First-principles data

compound  symmetry  system  method  result
Ba₄Cu₄Co₂O₄Se₃S  Amm2  -  PBEsol  D(E) averaged from about 0.4 eV below to about 0.4 eV above E_F 0.473 states/eV per atom; spin polarisation near the Fermi level -54.61 %; maximum local spin moment 1.968 μB; mixing enthalpy with respect to I4/mmm Ba₂Cu₂CoO₂S₂ and I4/mmm Ba₂Cu₂CoO₂Se₂ 0.987 meV per atom
Hf₆NO  P-31c  substitutional P on the N site (P_N), substitution level 1/4  r2SCAN+SOC  D(E) averaged from about 0.4 eV below to about 0.4 eV above E_F 0.509 states/eV per atom
Zn-In compound Zn₁₅In  P-6m2  substitutional Au on the Zn site (Au_Zn) (site 3 of 5), substitution level 1/45  SG4  D(E) averaged from about 0.4 eV below to about 0.4 eV above E_F 0.217 states/eV per atom
barium calcium niobium oxide (Ba₂CaNbO₆)  C2/m  (010) facet, 11.9-Å-thick slab  PBEsol  surface energy per unit area 0.9 J/m2
gallium aluminum arsenide (Ga₇AlAs₈)  Cmm2  substitutional C on the As site (C_As) (site 1 of 4), substitution level 1/16  r2SCAN  a-axis lattice constant 7.886 Å; cell length b 15.84 Å; cell length c 5.607 Å; mean dopant–neighbour distance over the 4 closest atoms 2.027 Å; volumetric strain based on volume per atom -3.806 %
IrCuB  Fdd2  (100) surface, 8.6 Å film  HSE06  D(E) averaged from about 0.2 eV below to about 0.2 eV above E_F 0.226 states/eV per atom
ZnSiO₃  Pnc2  (010) facet, 3.6-Å-thick slab  GW (G₀W₀@PBEsol)  calculated electronic band gap 5.2 eV
Pd-Au compound Pd₇Au  Fm-3m  substitutional Co on the Pd site (Co_Pd) (next to 2 Au and 10 Pd), substitution level 1/28  r2SCAN  a-axis lattice constant 7.862 Å; mean dopant–neighbour distance over the 12 closest atoms 2.743 Å; volumetric strain based on volume per atom -0.427 %